Relaxed structures from a DFT study of the reaction SiH4 → SiH3* + H* (dissociative adsorption) on bare Nb(110)

They can include metastable forms and reference structures, such as a clean host or a free molecule. Learned potentials proposed many of the starting structures, and made any amorphous part.

A slab (H4Nb64Si), relaxed in r2SCAN+rVV10 with the first 32 atoms held:
69
Lattice="11.4108 0 0 -3.8036 10.7582 0 0 0 25" pbc="T T F"
Nb 0.951 1.345 6
Nb 3.804 1.345 6
Nb 6.656 1.345 6
Nb 9.509 1.345 6
Nb 0 4.034 6
Nb 2.853 4.034 6
Nb 5.705 4.034 6
Nb 8.558 4.034 6
Nb -0.951 6.724 6
Nb 1.902 6.724 6
Nb 4.755 6.724 6
Nb 7.607 6.724 6
Nb -1.902 9.413 6
Nb 0.951 9.413 6
Nb 3.804 9.413 6
Nb 6.656 9.413 6
Nb 0 0 8.329
Nb 2.853 0 8.329
Nb 5.705 0 8.329
Nb 8.558 0 8.329
Nb -0.951 2.69 8.329
Nb 1.902 2.69 8.329
Nb 4.755 2.69 8.329
Nb 7.607 2.69 8.329
Nb -1.902 5.379 8.329
Nb 0.951 5.379 8.329
Nb 3.804 5.379 8.329
Nb 6.656 5.379 8.329
Nb -2.853 8.069 8.329
Nb 0 8.069 8.329
Nb 2.853 8.069 8.329
Nb 5.705 8.069 8.329
Nb -0.968 6.719 10.645
Nb 4.756 6.742 10.633
Nb 7.601 6.711 10.646
Nb -1.91 9.403 10.623
Nb 3.815 9.413 10.641
Nb 6.671 9.417 10.632
Nb 3.816 1.312 10.68
Nb 6.668 1.332 10.693
Nb 9.512 1.337 10.651
Nb 0.953 1.354 10.661
Nb -0.004 4.047 10.674
Nb 2.845 4.022 10.704
Nb 5.705 4.024 10.712
Nb 8.551 4.024 10.656
Nb 1.888 6.736 10.668
Nb 0.941 9.405 10.657
Nb 7.675 2.645 12.929
Nb 10.428 2.676 12.895
Nb 6.677 5.329 12.881
Nb 0.886 5.421 12.936
Nb 9.448 5.403 12.898
Nb 3.731 5.499 12.906
Nb 5.707 8.047 12.879
Nb -0.059 8.066 12.901
Nb 2.842 8.116 12.903
Nb 8.551 8.076 12.886
Nb -0.938 10.71 12.886
Nb 1.968 10.656 12.914
Nb 4.839 10.697 12.907
Nb -3.801 10.753 12.888
Nb 1.857 2.718 12.957
Nb 4.82 2.551 13.064
H 3.214 1.615 13.95
Si 3.38 3.889 14.858
H 3.97 5.383 14.885
H 4.787 3.034 14.963
H 2.986 3.727 16.282

A slab (H4Nb64Si), relaxed in r2SCAN+rVV10 with the first 32 atoms held:
69
Lattice="11.4108 0 0 -3.8036 10.7582 0 0 0 25" pbc="T T F"
Nb 0.951 1.345 6
Nb 3.804 1.345 6
Nb 6.656 1.345 6
Nb 9.509 1.345 6
Nb 0 4.034 6
Nb 2.853 4.034 6
Nb 5.705 4.034 6
Nb 8.558 4.034 6
Nb -0.951 6.724 6
Nb 1.902 6.724 6
Nb 4.754 6.724 6
Nb 7.607 6.724 6
Nb -1.902 9.413 6
Nb 0.951 9.413 6
Nb 3.804 9.413 6
Nb 6.656 9.413 6
Nb 0 0 8.329
Nb 2.853 0 8.329
Nb 5.705 0 8.329
Nb 8.558 0 8.329
Nb -0.951 2.69 8.329
Nb 1.902 2.69 8.329
Nb 4.754 2.69 8.329
Nb 7.607 2.69 8.329
Nb -1.902 5.379 8.329
Nb 0.951 5.379 8.329
Nb 3.804 5.379 8.329
Nb 6.656 5.379 8.329
Nb -2.853 8.069 8.329
Nb 0 8.069 8.329
Nb 2.853 8.069 8.329
Nb 5.705 8.069 8.329
Nb -0.024 4.047 10.645
Nb -0.958 6.726 10.635
Nb 1.884 6.741 10.641
Nb 7.623 6.712 10.637
Nb -1.877 9.405 10.641
Nb 6.692 9.392 10.639
Nb 0.957 1.347 10.657
Nb 3.784 1.343 10.701
Nb 9.52 1.334 10.671
Nb 6.645 1.361 10.721
Nb 8.553 4.032 10.661
Nb 2.807 4.066 10.665
Nb 5.698 4.075 10.662
Nb 4.758 6.723 10.652
Nb 0.966 9.41 10.681
Nb 3.82 9.394 10.673
Nb 2.864 0.019 12.898
Nb -0.93 2.676 12.903
Nb 7.583 2.665 12.949
Nb 1.747 2.771 12.932
Nb 4.539 2.883 12.926
Nb 6.634 5.37 12.915
Nb 9.478 5.374 12.89
Nb 0.852 5.456 12.908
Nb 3.7 5.487 12.925
Nb -2.812 8.035 12.893
Nb 2.883 8.036 12.906
Nb 5.8 7.99 12.899
Nb 0.022 8.083 12.902
Nb -3.702 10.701 12.891
Nb 4.895 10.671 12.86
Nb 1.968 10.717 13.039
H 7.382 0.916 13.979
Si 5.747 1.885 14.894
H 4.283 2.578 14.883
H 5.357 0.307 14.952
H 6.19 2.025 16.304

A slab (H4Nb64Si), relaxed in r2SCAN+rVV10 with the first 32 atoms held:
69
Lattice="11.4108 0 0 -3.8036 10.7582 0 0 0 25" pbc="T T F"
Nb 0.951 1.345 6
Nb 3.804 1.345 6
Nb 6.656 1.345 6
Nb 9.509 1.345 6
Nb 0 4.034 6
Nb 2.853 4.034 6
Nb 5.705 4.034 6
Nb 8.558 4.034 6
Nb -0.951 6.724 6
Nb 1.902 6.724 6
Nb 4.755 6.724 6
Nb 7.607 6.724 6
Nb -1.902 9.413 6
Nb 0.951 9.413 6
Nb 3.804 9.413 6
Nb 6.656 9.413 6
Nb 0 0 8.329
Nb 2.853 0 8.329
Nb 5.705 0 8.329
Nb 8.558 0 8.329
Nb -0.951 2.69 8.329
Nb 1.902 2.69 8.329
Nb 4.755 2.69 8.329
Nb 7.607 2.69 8.329
Nb -1.902 5.379 8.329
Nb 0.951 5.379 8.329
Nb 3.804 5.379 8.329
Nb 6.656 5.379 8.329
Nb -2.853 8.069 8.329
Nb 0 8.069 8.329
Nb 2.853 8.069 8.329
Nb 5.705 8.069 8.329
Nb -0.025 4.046 10.641
Nb 8.563 4.047 10.631
Nb -0.957 6.733 10.63
Nb 7.606 6.719 10.635
Nb -1.893 9.41 10.64
Nb 0.952 9.399 10.645
Nb 6.669 9.403 10.649
Nb 0.943 1.342 10.659
Nb 3.791 1.341 10.699
Nb 6.65 1.341 10.71
Nb 9.51 1.34 10.677
Nb 2.834 4.042 10.689
Nb 5.708 4.031 10.703
Nb 1.897 6.715 10.651
Nb 4.759 6.707 10.654
Nb 3.821 9.405 10.665
Nb 2.877 0.021 12.935
Nb 1.774 2.743 12.892
Nb 10.437 2.707 12.909
Nb 0.855 5.438 12.912
Nb 3.75 5.422 12.921
Nb 6.63 5.385 12.872
Nb 9.475 5.388 12.887
Nb 2.87 7.999 12.894
Nb 5.762 8.023 12.891
Nb -2.824 8.07 12.884
Nb -0.009 8.062 12.891
Nb -3.763 10.723 12.884
Nb 1.966 10.662 12.908
Nb 4.809 10.701 12.929
Nb 7.707 2.667 12.954
Nb 4.641 2.676 13.091
H 3.124 1.764 14.006
Si 6.278 1.627 14.869
H 7.547 2.618 14.924
H 5.088 2.749 14.983
H 6.29 1.221 16.3

A slab (H4Nb64Si), relaxed in r2SCAN+rVV10 with the first 32 atoms held:
69
Lattice="11.4108 0 0 -3.8036 10.7582 0 0 0 25" pbc="T T F"
Nb 0.951 1.345 6
Nb 3.804 1.345 6
Nb 6.656 1.345 6
Nb 9.509 1.345 6
Nb 0 4.034 6
Nb 2.853 4.034 6
Nb 5.705 4.034 6
Nb 8.558 4.034 6
Nb -0.951 6.724 6
Nb 1.902 6.724 6
Nb 4.755 6.724 6
Nb 7.607 6.724 6
Nb -1.902 9.413 6
Nb 0.951 9.413 6
Nb 3.804 9.413 6
Nb 6.656 9.413 6
Nb 0 0 8.329
Nb 2.853 0 8.329
Nb 5.705 0 8.329
Nb 8.558 0 8.329
Nb -0.951 2.69 8.329
Nb 1.902 2.69 8.329
Nb 4.755 2.69 8.329
Nb 7.607 2.69 8.329
Nb -1.902 5.379 8.329
Nb 0.951 5.379 8.329
Nb 3.804 5.379 8.329
Nb 6.656 5.379 8.329
Nb -2.853 8.069 8.329
Nb 0 8.069 8.329
Nb 2.853 8.069 8.329
Nb 5.705 8.069 8.329
Nb -0.958 6.734 10.632
Nb 7.603 6.727 10.628
Nb -1.891 9.396 10.647
Nb 6.669 9.408 10.64
Nb 0.954 1.345 10.695
Nb 6.659 1.339 10.683
Nb 9.525 1.339 10.656
Nb 3.804 1.357 10.684
Nb 5.72 4.035 10.66
Nb 8.556 4.047 10.654
Nb -0.026 4.052 10.675
Nb 2.847 4.064 10.673
Nb 1.897 6.734 10.654
Nb 4.75 6.721 10.654
Nb 0.956 9.415 10.664
Nb 3.812 9.414 10.657
Nb 0.016 0.001 12.874
Nb 7.701 2.683 12.892
Nb 10.39 2.724 12.928
Nb 3.759 5.386 12.907
Nb 6.644 5.364 12.933
Nb 0.871 5.464 12.925
Nb 9.444 5.453 12.901
Nb -2.837 8.065 12.885
Nb 0 8.054 12.892
Nb 2.879 8.069 12.897
Nb 5.716 8.057 12.887
Nb 1.93 10.75 12.93
Nb 4.828 10.707 12.888
Nb 4.839 2.693 12.961
Nb 1.776 2.846 12.985
Nb -0.858 10.714 12.965
H 5.18 4.409 13.989
H 2.688 0.215 14.906
Si 3.234 1.739 14.866
H 1.774 2.473 14.906
H 3.552 1.868 16.313

A slab (H4Nb64Si), relaxed in r2SCAN+rVV10 with the first 32 atoms held:
69
Lattice="11.4108 0 0 -3.8036 10.7582 0 0 0 25" pbc="T T F"
Nb 0.951 1.345 6
Nb 3.804 1.345 6
Nb 6.656 1.345 6
Nb 9.509 1.345 6
Nb 0 4.034 6
Nb 2.853 4.034 6
Nb 5.705 4.034 6
Nb 8.558 4.034 6
Nb -0.951 6.724 6
Nb 1.902 6.724 6
Nb 4.755 6.724 6
Nb 7.607 6.724 6
Nb -1.902 9.413 6
Nb 0.951 9.413 6
Nb 3.804 9.413 6
Nb 6.656 9.413 6
Nb 0 0 8.329
Nb 2.853 0 8.329
Nb 5.705 0 8.329
Nb 8.558 0 8.329
Nb -0.951 2.69 8.329
Nb 1.902 2.69 8.329
Nb 4.755 2.69 8.329
Nb 7.607 2.69 8.329
Nb -1.902 5.379 8.329
Nb 0.951 5.379 8.329
Nb 3.804 5.379 8.329
Nb 6.656 5.379 8.329
Nb -2.853 8.069 8.329
Nb 0 8.069 8.329
Nb 2.853 8.069 8.329
Nb 5.705 8.069 8.329
Nb -0.003 4.026 10.649
Nb -0.957 6.722 10.639
Nb 7.63 6.714 10.646
Nb -1.895 9.417 10.635
Nb 0.937 9.407 10.631
Nb 6.668 9.403 10.645
Nb 0.957 1.343 10.651
Nb 3.803 1.341 10.653
Nb 6.663 1.343 10.687
Nb 9.513 1.336 10.669
Nb 2.816 4.038 10.661
Nb 5.69 4.03 10.707
Nb 8.568 4.024 10.668
Nb 1.876 6.741 10.668
Nb 4.756 6.733 10.699
Nb 3.799 9.407 10.671
Nb 2.843 0.007 12.888
Nb -0.906 2.652 12.893
Nb 1.89 2.716 12.911
Nb 4.76 2.683 12.948
Nb -1.871 5.357 12.891
Nb 0.852 5.411 12.921
Nb 8.566 8.036 12.885
Nb -0.064 8.116 12.903
Nb 2.771 8.135 12.942
Nb 5.7 8.061 12.88
Nb -3.761 10.74 12.892
Nb 1.903 10.709 12.92
Nb 4.836 10.684 12.886
Nb 7.611 2.627 12.974
Nb 6.755 5.326 12.966
Nb 3.609 5.472 12.975
H 6.138 1.634 13.981
Si 5.131 4.514 14.862
H 6.425 5.482 14.906
H 3.985 5.676 14.894
H 5.12 4.149 16.304

A slab (H4Nb64Si), relaxed in r2SCAN+rVV10 with the first 32 atoms held:
69
Lattice="11.4108 0 0 -3.8036 10.7582 0 0 0 25" pbc="T T F"
Nb 0.951 1.345 6
Nb 3.804 1.345 6
Nb 6.656 1.345 6
Nb 9.509 1.345 6
Nb 0 4.034 6
Nb 2.853 4.034 6
Nb 5.705 4.034 6
Nb 8.558 4.034 6
Nb -0.951 6.724 6
Nb 1.902 6.724 6
Nb 4.754 6.724 6
Nb 7.607 6.724 6
Nb -1.902 9.413 6
Nb 0.951 9.413 6
Nb 3.804 9.413 6
Nb 6.656 9.413 6
Nb 0 0 8.329
Nb 2.853 0 8.329
Nb 5.705 0 8.329
Nb 8.558 0 8.329
Nb -0.951 2.69 8.329
Nb 1.902 2.69 8.329
Nb 4.754 2.69 8.329
Nb 7.607 2.69 8.329
Nb -1.902 5.379 8.329
Nb 0.951 5.379 8.329
Nb 3.804 5.379 8.329
Nb 6.656 5.379 8.329
Nb -2.853 8.069 8.329
Nb 0 8.069 8.329
Nb 2.853 8.069 8.329
Nb 5.705 8.069 8.329
Nb -0.958 6.734 10.633
Nb 7.604 6.726 10.628
Nb -1.892 9.396 10.646
Nb 6.668 9.409 10.641
Nb 0.955 1.345 10.695
Nb 6.659 1.338 10.68
Nb 9.526 1.34 10.656
Nb 3.805 1.357 10.683
Nb 5.72 4.035 10.658
Nb 8.559 4.047 10.655
Nb -0.025 4.052 10.674
Nb 2.847 4.065 10.672
Nb 1.897 6.735 10.654
Nb 4.75 6.723 10.654
Nb 0.957 9.416 10.665
Nb 3.812 9.414 10.658
Nb 0.015 0 12.874
Nb 7.704 2.683 12.889
Nb 10.393 2.726 12.926
Nb 3.761 5.388 12.906
Nb 6.648 5.366 12.93
Nb 0.87 5.463 12.925
Nb 9.443 5.453 12.906
Nb -2.838 8.062 12.883
Nb -0.001 8.052 12.893
Nb 2.88 8.07 12.9
Nb 5.717 8.06 12.886
Nb 4.83 10.707 12.892
Nb 1.931 10.75 12.93
Nb 4.841 2.693 12.958
Nb 1.778 2.847 12.983
Nb -0.857 10.712 12.962
H 5.184 4.41 13.984
H 2.691 0.216 14.903
Si 3.24 1.738 14.863
H 1.779 2.47 14.903
H 3.558 1.869 16.31
